{"compound": "CuGaCl4", "space_group": "P-42c", "system": "neutral Ga vacancy, Ga-rich", "method": "r2SCAN", "E_form [eV]": 2.80}
{"compound": "monoclinic Ca4GdO10B3", "space_group": "Cm, no. 8", "system": "v_{Gd}^{0}, Gd-rich", "method": "r2SCAN", "remark": "ends as Ca on Gd's site beside a vacancy of Ca", "E_form [eV]": 13.45}
{"compound": "In3AlP4", "space_group": "P-43m", "system": "neutral In vacancy, In-rich", "method": "r2SCAN", "remark": "ends as P on In's site beside a vacancy of P", "E_form [eV]": 4.37}
{"compound": "hexagonal Sn6Mn6Hf", "space_group": "P6/mmm, no. 191", "system": "v_{Sn}^{0}, 2d position, fractional coordinates 1/3, 2/3, 0.5, tin-rich environment", "method": "r2SCAN", "E_form [eV]": 1.59}
{"compound": "double perovskite RhZnLa2O6", "system": "v_{Rh}^{0}, Rh-rich", "method": "r2SCAN", "remark": "ends as Zn on Rh's site beside a vacancy of Zn", "E_form [eV]": 3.89}
{"compound": "hexagonal Cu4Hf3Ge2", "space_group": "P-62m, no. 189", "system": "v_{Ge}^{0}, Ge-rich", "method": "r2SCAN", "remark": "ends as Cu on Ge's site, 4.2 Å from a vacancy of Cu", "E_form [eV]": 2.55}
{"compound": "triclinic NaLaS2O8", "space_group": "P-1, no. 2", "system": "v_{S}^{0}, 2i site at (0.4, 0.8, 0.82), S-rich conditions", "method": "r2SCAN", "E_form [eV]": 8.59}
{"compound": "gamma′-PtFe3N", "system": "v_{Pt}^{0}, Pt-rich", "method": "r2SCAN", "remark": "ends as Fe on Pt's site beside a vacancy of Fe", "E_form [eV]": 1.67}